First-principles data

HSE run on Ti2NbFe2Pd in I4/mmm (remark: doubtful: the cells may be in different spin or electronic states, so their differences needn't come from the stated change) finished: ΔH_mix relative to Ti3Fe2Pd (P4/mmm) and Nb3Fe2Pd (P4/mmm) = 76.16 meV per atom